[RPBE] ordered Ga₀.₈Al₀.₂As₀.₄P₀.₄Sb₀.₂ (#8) (remark: doubtful: it includes the strain energy of another functional's geometry): mixing enthalpy with respect to Cm Ga₄AlAs₄Sb and Cm Ga₄AlP₄Sb = 2.483 meV atom⁻¹